Calculated properties

formula	space group	system	functional	remark	E_surf [J/m²]
AgSbTe2 (silver antimony ditelluride)	C2/m	(0 1 0) slab, 4.3 Å slab	GAM	-	0.03
LaCoN3	P-1	(100) surface, 8.1 Å film	HISS+SOC	doubtful: it includes the strain energy of another functional's geometry	0.61
ZnIr4Nb3(1 1 0) surface	P4/mmm	10.1 Å slab	DFT (PBEsol)	-	2.80
AgPd8Fe2(1 0 0) surface	C2/m	13.2 Å slab	hybrid DFT (HSE06)	doubtful: it includes the strain energy of another functional's geometry	1.69
Al2B2P3Sb	R3m	(11-20) surface, 7.3 Å film	DFT (PBEsol)	-	0.86
CoAg2Cu	R3m	(11-20) surface, 6.8 Å film	hybrid DFT (HSE06)	doubtful: it includes the strain energy of another functional's geometry	0.95
La4CoTe2	I4/mmm	(100) surface, 12.1 Å film	r²SCAN+rVV10	doubtful: it includes the strain energy of another functional's geometry	0.74
MnZrGe(0 1 0) surface	Pnma	7.4 Å slab	DFT (PBEsol)	-	2.23